Simulation summary

Formula	Symmetry	System	Theory	Remark	Result	experiment
La₈Sn₅Te	I-4	neutral tin monovacancy (site 2 of 2), 28 atoms per supercell	HSE06 hybrid DFT	-	near-Fermi-level density of states (DOS, window half-width ≈ 0.4 eV) 0.792 states/eV per atom	-
KTi₃O₆	P2₁/m	-	r2SCAN meta-GGA	-	shortest nearest-neighbor distance 1.834 angstrom	-
ZrSn₄S₂Se₈	P3m1	neutral selenium monovacancy (site 1 of 8), 45 atoms per supercell	HSE06+D3(BJ)	-	calculated width of the largest electronic gap close to EF 0.957 eV; calculated HOMO-LUMO gap 0.957 eV	-
AuCuSn₂	P3m1	antimony substituting for tin (site 1 of 8), site fraction 1/24	DFT-LDA	-	near-Fermi-level density of states (DOS, window half-width ≈ 0.4 eV) 0.357 states/eV per atom	-
RaPbTeO₆ (11-20)	P312	11.0 Å thick film	r2SCAN meta-GGA	doubtful: the cell isn't fully relaxed	E_vac − E_CBM 5.15 eV	-
Ca₃Pd₂Au	-	(110)-oriented film, ≈7 Å thick, Au → Hg substitution at the outermost Au sites	GGA-PBEsol	-	avg. NN distance rNN 2.949 angstrom; z_max − z_min of the atomic positions 5.081 angstrom; nearest-neighbor distance between a substituted site and the rest of the film 3.062 angstrom	-
CaB₂N₃H₁₃	P2₁/c	-	rVV10	-	formation energy from the elements -0.45 eV per atom	-
YSAG (yttrium scandium aluminium garnet)	-	neutral scandium antisite on the aluminum site, 80-atom cell, chemical potentials of the pure elements	r2SCAN+D3(BJ)	-	defect formation enthalpy ΔHf -0.35 eV	-
Pt₄CoNi₃Ga₄	P-1	-	GGA-PBEsol	-	formation energy from the elements -0.45 eV per atom	-
Hf₂Zr₂CN (100)	Cmmm	15.1 Å thick film	GAM	doubtful: it includes the strain energy of another functional's geometry	surface energy 2.28 J/m^2	-
Co₂AgAl (11-20)	P-6m2	4.0 Å thick film	GGA-PBEsol	-	magnetic moment 0.63 μ_B/atom	-
Hg₂Mo₂O₇	P2/c	zinc substituting for mercury, site fraction 1/8	r2SCANh	-	calculated width of the largest electronic gap close to EF 2.979 eV; calculated HOMO-LUMO gap 2.979 eV	-
In₅NP₄ (11-20)	R3m	4.0 Å thick film	r2SCAN+D3(BJ)-ATM	-	calculated band gap Eg 2.00 eV	-
YFe₂BSi (100)	I4mm	5.6 Å thick film	HISS	-	calculated band gap Eg 0.00 eV	-
Ti₄GaC₂S	P-6m2	germanium substituting for gallium, site fraction 1/4	r2SCAN+SOC	-	energy of substitution -0.32 eV	-
HgZnS₂	Pmn2₁	-	r2SCAN+D3(BJ)+SOC	-	me* 0.11 m₀	-
HgZn₂S₃ (100)	Imm2	3.9 Å thick film	N12-SX	-	calculated band gap Eg 3.20 eV	-
Ba₂Ta₅O₉	P4/mmm	neutral tantalum monovacancy (6-fold site), 32-atom cell, chemical potentials of the pure elements	r2SCAN meta-GGA	-	defect formation enthalpy ΔHf 4.79 eV	-
kotulskite (palladium monotelluride)	P6₃/mmc	vanadium substituting for palladium, site fraction 1/16	r2SCAN meta-GGA	-	near-Fermi-level density of states (DOS, window half-width ≈ 0.4 eV) 0.545 states/eV per atom; spin polarization P close to the Fermi level 6.67 %; net μ_spin per cell 2.886 μ_B; maximum spin magnetic moment on a single atom 2.448 μ_B	-
Zr4FeAg	P4/mcc	-	HSE06 hybrid DFT	-	near-Fermi-level density of states (DOS, window half-width ≈ 0.4 eV) 0.788 states/eV per atom	-
Cu₂NiO₃ (010)	Pmmn	14.0 Å thick film	DFT-LDA	not the ground state	magnetic moment 0.07 μ_B/atom	-
Y₃PdAl₃Si₂ (10-10)	P-62m	17.8 Å thick film	HSE06 hybrid DFT	doubtful: it includes the strain energy of another functional's geometry	surface energy 1.25 J/m^2	-
Zn₆Hg₂S₆TeSe	Imm2	-	GGA-PBEsol	-	me* 0.10 m₀	-
MgSc₂B₆ (10-10)	P6/mmm	9.3 Å thick film	HSE06 hybrid DFT	-	near-Fermi-level density of states (DOS, window half-width ≈ 0.2 eV) 0.189 states/eV per atom	-
FeNi₆Ge	P4/mmm	neutral nickel monovacancy (next to 4 Fe and 8 Ni), 32 atoms per supercell	r2SCAN meta-GGA	-	near-Fermi-level density of states (DOS, window half-width ≈ 0.4 eV) 0.585 states/eV per atom; spin polarization P close to the Fermi level -44.09 %; net μ_spin per cell 24.44 μ_B; maximum spin magnetic moment on a single atom 3.274 μ_B	-
kesterite Cu2ZnGeS4	I-4	Pd substituting for Cu (site 1 of 2), 1 in 8	SCAN+rVV10	doubtful	calculated width of the largest electronic gap close to EF 0.626 eV	undoped Cu2ZnGeS4 (kesterite, I-4): band gap 1.85 eV (direct)
V₆TeSe	Pm-3	-	r2SCAN meta-GGA	-	formation energy from the elements -0.22 eV per atom	-
TiNb₃B₄	Pmm2	-	DFT-LDA	-	near-Fermi-level density of states (DOS, window half-width ≈ 0.4 eV) 0.301 states/eV per atom	-
Ti23SbAl8C16	P3m1	-	HSE06 hybrid DFT	-	near-Fermi-level density of states (DOS, window half-width ≈ 0.4 eV) 0.249 states/eV per atom	-
CaPtP (11-20)	P-6m2	16.1 Å thick film	r2SCAN meta-GGA	-	surface energy 1.27 J/m^2	-
NbMoSi	Pnma	(001) surface, 16.1 Å film	r2SCAN+rVV10	-	surface energy 2.83 J/m^2	-
tungstenite (tungsten(IV) sulfide)	P6₃/mmc	-	r2SCAN+rVV10	-	C44 16.05 GPa; VRH Poisson's ratio 0.211	-